Computed values

According to DFT (PBEsol), ScZn2Sb (I4/mmm) (on the lattice of ScAu2Sb) has a basal-plane ρλ of 9.906 10⁻¹⁶ Ω m² and a ρλ along the c-axis of 7.752 10⁻¹⁶ Ω m².
According to r2SCAN meta-GGA, Zr2GaN (R3m) has a basal-plane ρλ of 14.51 10⁻¹⁶ Ω m² and a ρλ along the c-axis of 24.58 10⁻¹⁶ Ω m².
At the DFT (PBEsol) level, CdY2ScN (P4/mmm) shows a basal-plane ρλ of 20.01 10⁻¹⁶ Ω m², a ρλ along the c-axis of 18.54 10⁻¹⁶ Ω m², a Poisson's ratio from the Hill-averaged bulk and shear moduli of 0.225, a v_L (polycrystal) of 5.589 km s⁻¹, a v_t (polycrystal) of 3.331 km s⁻¹ and a θ_D from the mean sound velocity of 402.9 K.
According to DFT (PBEsol), tetragonal MoNi2Ga (P4/mmm) has a basal-plane ρλ of 6.295 10⁻¹⁶ Ω m², a ρλ along the c-axis of 9.683 10⁻¹⁶ Ω m², a Poisson's ratio from the Hill-averaged bulk and shear moduli of 0.318, a v_L (polycrystal) of 5.940 km s⁻¹, a v_t (polycrystal) of 3.071 km s⁻¹ and a θ_D from the mean sound velocity of 444.0 K.